First-principles data

Formula  System  Method  Remark  ETS relative to the gas-phase reactant [eV]
reaction Ru(C6H6)(tmm)* → Ru(tmm)* + C6H6* on Ru(0001) precovered with 10.1 O per nm²  1.59 nm² cell, tmm: trimethylenemethane  RPBE//rev-vdW-DF2  the path may rise further; only an estimate, as no saddle converged  1.00
transfer of one hydrogen atom from HCOOH* to the surface, leaving HCOO*, on Mo(110) initially covered with 2.3 EtCp groups/nm²  slab cell with a surface area of 1.75 nm²  rev-vdW-DF2  this method missed its lab check on clean surfaces' barriers; any barrier to entering the layer is left out  -1.08
hydrogen loss from adsorbed CH3CH2OH (CH3CH2OH* → CH3CH2O* + H*) on the Ir(111) slab carrying 1.9 preadsorbed C5H4Me groups per nm²  slab cell with a surface area of 1.61 nm²  r²SCAN+rVV10//rev-vdW-DF2  the same calculation in rev-vdW-DF2 missed its lab check on clean surfaces' barriers; any barrier to entering the layer is left out  -0.12
elementary step chd* → cyclo[CH2CHCHCHCHCH]* + H* on Rh(111) with coadsorbed CO at 7.9 per nm²  1.01 nm² cell, chd: 1,3-cyclohexadiene  rev-vdW-DF2  this method missed its lab check on clean surfaces' barriers; any barrier to entering the layer is left out  -1.53